First-principles data

SevenNet-l3i5 (machine-learned potential) run on Ir₂AgZn₄ (Cmmm) finished: V/N = 16.0 Å³/atom